DFT results

## (-111)-oriented monoclinic HfO2 after surface hydroxylation (2.3 × 10¹⁴ terminal and 2.3 × 10¹⁴ bridging OH groups/cm²), surface Hf atom (bonded to 6 O, and to F of the adsorbate; 1.8 Å below the adsorbate-free surface's top heavy atom) beside intact adsorbed XeF2, θ = 0.76 nm⁻²
r2SCAN on r2SCAN+rVV10 geometries results
remark: at best metastable, as a reacted form is lower
ground-state Bader charge of Hf: 2.67 e
Hf Bader charge (core-hole state, incl. hole charge): 2.82 e